Simulation summary

r2SCAN on HSE06 geometries gives the C_{Si}-Al_{Si} complex in 4H-SiC (4H polytype, charge 0, spin 1/2, on the quasi-cubic site of Si and the quasi-cubic site of Si, about C1 symmetry, nucleus: C with 3 Si at 1.85 to 1.87 Å and 1 Al at 1.96 Å, 3.26 Å from the atom with the most spin) (remark: in a test radical the isotropic part was over 25% off the all-electron value) an isotropic ¹³C hyperfine coupling constant of 13.4 MHz and a ¹³C anisotropic hyperfine parameter b (A∥ = a + 2b) of 9.13 MHz.